DFT results

* a-AlYO<sub>3</sub>/4H-SiC gate stack: r2SCAN with hybrid band edges (remark: a learned potential made the glass; this method failed a lab check: barrier for electrons) ΔE<sub>c</sub> (insulator relative to the semiconductor) 0.701 eV
* Pbca PdS2(001) on Ibam SiSe2(010): r2SCAN+rVV10 ideal work of separation 0.22 J/m^2, shortest nearest-neighbour distance across the interface 3.38 angstrom, dipole-induced potential shift at the interface 0.08 eV
* bcc Mo (110) grown on perovskite YScO<sub>3</sub> (100): r2SCAN+rVV10 (remark: this method failed a lab check: work of separation) ideal work of separation 2.00 J/m^2
* hexagonal K<sub>3</sub>P (10-10) grown on hexagonal GaN (11-20): r2SCAN+rVV10 ideal work of separation 0.74 J/m^2, shortest nearest-neighbour distance across the interface 2.44 angstrom, dipole-induced potential shift at the interface -2.25 eV
* monolayer WSSe (Se side down) on Zn(0001): r2SCAN+rVV10 with HSE06 band edges (remark: this method failed a lab check: a barrier's change between two contacts, against spectra) n-type Schottky barrier 0.812 eV, p-type Schottky barrier 1.118 eV
* crystalline Nb<sub>3</sub>MoC<sub>4</sub> deposited on a-ZrO<sub>2</sub>, interfacial oxygen 7 nm⁻²: r2SCAN meta-GGA (remark: a learned potential made the glass; this method failed its lab check) EWF 4.312 eV
* amorphous Al0.8Ta0.2O1.24N0.31 on 4H-SiC: dielectric-dependent PBE0 (remark: a learned potential made the glass) calculated electronic band gap of the insulating layer 5.806 eV
* interfacial Te occupying the As site at the Ag(110)/GaAs(110) contact, 2.2×10¹⁴ per cm²: HSE06 hybrid DFT (remark: a lone dopant may differ; an idealized interface; the same calculation in r2SCAN failed its lab check on Si and Ge) electron Schottky barrier height shift, doped minus undoped 0.00 eV
* Tl (0001) on top of SrO (001): r2SCAN+rVV10 (remark: this method failed a lab check: a work of adhesion's change between two substrates) ideal work of separation 0.56 J/m^2, metal–substrate work of adhesion W<sub>a</sub> (not exceeding 2σ_metal) 0.56 J/m^2, contact angle 79 degrees
* tetragonal CuGaSe<sub>2</sub> (110) grown on tetragonal InGaP<sub>2</sub> (112) [zincblende (110)], coincidence cell 2: HSE06 hybrid DFT (remark: not checked against measurements) valence band offset of the film with respect to the substrate 0.14 eV, conduction band offset of the film with respect to the substrate -0.28 eV
* beryllium occupying Ge or Si lattice sites at the interface of germanium on (111)-oriented silicon, 1.95×10¹⁴ per cm²: r2SCAN meta-GGA E<sub>rel</sub> (substitutional, Ge atomic layer 2, main interface site = 0) 0.00 eV, relative energy when substituting for Ge in the bulk-like region of Ge (main interface site = 0) -0.19 eV
* film of ScH<sub>2</sub> on GaN (0001): r2SCAN meta-GGA areal energy density of the interface 0.41 J/m^2
* SnSe<sub>2</sub>/HfS<sub>2</sub> van der Waals heterostructure: r2SCAN+rVV10 with HSE06 band edges conduction band offset of the top layer with respect to the bottom layer -0.197 eV
* Fm-3m BaSe(100) on P-421m AgYTe2(100): r2SCAN+rVV10 with HSE06 band edges valence band offset of the film with respect to the substrate 0.81 eV, conduction band offset of the film with respect to the substrate 2.05 eV
* tetragonal SnO<sub>2</sub> (101) grown on hexagonal MoS<sub>2</sub> (0001): r2SCAN+rVV10 ideal work of separation 0.43 J/m^2, shortest nearest-neighbour distance across the interface 2.85 angstrom, dipole-induced potential shift at the interface 0.46 eV
* film of Bi on 6H-SiC (000-1): r2SCAN with HSE06 band edges (remark: this method failed its lab check) n-type Schottky barrier 2.02 eV, p-type Schottky barrier 0.89 eV
* orthorhombic AlInN<sub>2</sub> (010) [wurtzite (10-10)] grown on cubic Cs<sub>2</sub>GeF<sub>6</sub> (111): r2SCAN+rVV10 ideal work of separation 0.62 J/m^2, shortest nearest-neighbour distance across the interface 2.57 angstrom, dipole-induced potential shift at the interface 1.84 eV
* Fd-3m Si(110) on Fd-3m Ge(110), fit 3: r2SCAN+rVV10 valence band offset of the film with respect to the substrate -0.86 eV; vs experiment: the interface of Si with Ge: valence band offset 0.22 eV (in size, 298 K, n-Ge on p-Si heterojunction, capacitance-voltage)
* film of Li on AlGaAs<sub>2</sub> (001): r2SCAN with HSE06 band edges (remark: this method failed a lab check: a barrier's change between two contacts on one III–V crystal; this method failed a lab check: a barrier's change between two nitrides or other such compounds on Si or Ge) n-type Schottky barrier 0.10 eV, p-type Schottky barrier 1.64 eV
* tetragonal HgCdTe<sub>2</sub> (001) [zincblende (100)] grown on monoclinic Y<sub>2</sub>SiO<sub>5</sub> (10-1): r2SCAN+rVV10 ideal work of separation 0.43 J/m^2, shortest nearest-neighbour distance across the interface 2.53 angstrom, dipole-induced potential shift at the interface -0.58 eV
* cubic TmMg (110) grown on orthorhombic BaNb<sub>2</sub>O<sub>6</sub> (010): r2SCAN+rVV10 (remark: this method failed a lab check: work of separation) ideal work of separation 2.33 J/m^2
* fcc Co (100) grown on tetragonal Zr<sub>3</sub>GeO<sub>8</sub> (001): r2SCAN+rVV10 shortest nearest-neighbour distance across the interface 2.01 angstrom, dipole-induced potential shift at the interface 0.06 eV
* a-Ga<sub>0.9</sub>Si<sub>0.1</sub>O<sub>1.55</sub>/single-layer MoTe<sub>2</sub> gate stack: dielectric-dependent PBE0 (remark: a learned potential made the glass; this method failed its lab check) calculated electronic band gap of the insulating layer 5.164 eV
* kesterite Cu<sub>2</sub>ZnGeTe<sub>4</sub> (001) grown on hexagonal InN (11-20): r2SCAN+rVV10 ideal work of separation 1.34 J/m^2, shortest nearest-neighbour distance across the interface 1.85 angstrom